Computed values

## orthorhombic disilicon dinitride oxide (Cmc21, no. 36), sinoite, c < b < a, (100) plane sheared along [001], other stress components allowed to relax
r2SCAN results
shear modulus (at small strain): 64 GPa

## TiSi2 (Cmcm), C49 structure, axes a < c < b, in shear on (001) along [100], other stresses relaxed
r2SCAN results
shear modulus (at small strain): 142 GPa

## BeO (P63mc), wurtzite structure, in shear on (10-10) along [-12-10], other stresses relaxed
r2SCAN results
shear modulus (at small strain): 166 GPa

## hexagonal vanadium disilicide (P6222, no. 180), C40 structure, (11-21)[-12-1-3] shear, all other stress components relaxed
r2SCAN results
shear modulus (at small strain): 159 GPa